DFT results

formula, symmetry, system, theory, remark, result
LaCoPoO6, "P312, no. 149", -, HISS, -, calculated band gap 3.66 eV
Zr3SiSe, "Cmcm, no. 63", +2.4% biaxial strain parallel to (001), HISS, -, "density of states within about 0.2 eV of the Fermi level 0.300 states/eV per atom; energy relative to the unstrained cell 12.65 meV/atom; mean in-plane stress, positive in tension 3.891 GPa"
LiFeF6, P312, -, GAM, -, lowest optical phonon at the zone centre (negative if imaginary) 103.1 cm⁻¹
Mg2CdHg4S7, R3m, +1% biaxial strain in the (0001) plane, DSH, -, calculated smallest direct gap 1.413 eV
Sc3AlN4, "I4/mmm, no. 139", -, DFT-HSE06, -, calculated smallest direct gap 1.405 eV
Ti2V, "Cmcm, no. 63", -, DFT (LDA), -, density of states within about 0.2 eV of the Fermi level 1.439 states/eV per atom
SrMgS4, "I222, no. 23", -, DFT-r2SCAN, without LO-TO splitting, highest zone-center phonon 462 cm⁻¹
Ag2In, "Cmcm, no. 63", +1.5% biaxial strain parallel to (001), v2-sregTM, -, density of states within about 0.2 eV of the Fermi level 0.272 states/eV per atom
TiSnPtSe6, "Cm, no. 8", -, MACE-MPA-0+D3(BJ) (machine-learned potential), -, shear modulus (Hill average) 17.54 GPa; Young's modulus (Hill average) 45.62 GPa; Poisson's ratio (Hill average) 0.300
TaHfInC, P-3m1, -, DFT-r2SCAN, -, formation energy -0.66 eV per atom
Ba2Er2O5, "C2/m, no. 12", +1.5% biaxial strain parallel to (010), PET-OMat-S+D3(BJ) (machine-learned potential), -, "energy relative to the unstrained cell 2.843 meV/atom; mean in-plane stress, positive in tension 1.709 GPa"
InFeB2O6, "R-3, no. 148", uniaxial strain ε = -2% along [11-20], PBEsol+DMFT, not the ground state, largest lasting moment of a d shell in the paramagnet 4.732 μB; largest instantaneous moment of a d shell 4.756 μB